At the optB88-vdW//rev-vdW-DF2 level, the reaction CH3CH(CH3)OH* → CH3CH(CH2)OH* + H* on Cu(111) (remark: not checked against measurements) shows a reaction energy E_rxn, non-interacting separate adsorbates of 0.88 eV.
According to r2SCAN, V_N-mediated P_N diffusion in zinc-blende boron nitride (path: the lowest for long-range travel, charge +1) (remark: not checked against measurements) has a lowest eigenvalue of the saddle-point elastic dipole tensor relative to the orientation-averaged ground state (positive for lattice expansion) of -10.3 eV, a middle principal value of the elastic dipole difference between the transition state and the orientational average of the ground state, positive for expansion of 0.6 eV and a highest principal value of the activation elastic dipole tensor (saddle point minus orientation-averaged ground state, positive for expansion) of 37.1 eV.
At the r2SCAN level, the (431) twin boundary in β-Sn (remark: not checked against measurements; r2SCAN puts another bulk phase lower; a lower structure may exist) shows a work of separation from the relaxed surface energies of the pristine crystal of 0.85 J/m^2.
At the r2SCAN with semicore states level, an O atom (bonded to 2 In and 1 Ga at 1.87 to 2.24 Å) in a-InGaZnO4 obtained at a quenching rate of 270 K ps⁻¹ (defect-free, quenched sample 2) (remark: such values missed their lab check; a learned potential made the glass) shows a ¹⁷O C_Q of 4.29 MHz.
According to HSE06 ΔSCF on r2SCAN geometries, the (H_i + C_O) complex in alpha-aluminium oxide (charge -1, atom: C with 1 H at 1.08 Å and 4 Al at 1.88 to 1.97 Å, part of the defect) (remark: such values missed their lab check) has a C 1s core-level binding energy shift relative to substitutional C on the Al site in charge state +1 of -12.27 eV.
At the harmonic transition-state theory on rev-vdW-DF2 level, Si2H6(ads) → SiH3SiH2(ads) + H(ads) on Mo(110) at a N(CH3)2 precoverage of 4.5 nm⁻² (1.12 nm² cell) (remark: this method missed its lab check on clean surfaces' barriers; the layer rearranges into a higher form than its reference, and a lower one may exist; an adsorbed state may be short-lived; the saddle is mainly another motion than the bond's breaking) shows a 300 °C reverse rate constant per site at unit coverages, log10(k/s⁻¹) of -10.7.
According to PBE0-D3(BJ), gaseous CH3CCH has a shortest C-H distance of 1.060 Å, a largest C-H bond distance of 1.09 Å, a minimum C-C distance of 1.200 Å and a maximum C-C bond length of 1.45 Å.
At the r2SCAN+rVV10 level, the reaction O-H* + Ru(tmm)(CO)3 → O-Ru(CO)3(tmm·H)* (Ru(tmm)(CO)3 = tricarbonyl(trimethylenemethane)ruthenium) at a full inhibitor layer of acetic acid (bound by AcOH + OH* → C2H3O2* + H2O; 4.5 per nm²), less one molecule per cell, on hydroxylated monoclinic ZrO2 (-111) surface with a bridging OH density of 4.5 nm⁻² (1.33 nm² cell) shows a Bader charge on the reacting O atom in the transition state of -1.24 e, a Bader charge on the reacting H atom in the transition state of 0.28 e, a Bader charge on the reacting Ru atom in the transition state of 0.98 e and a Bader charge on the reacting C atom in the transition state of -0.19 e.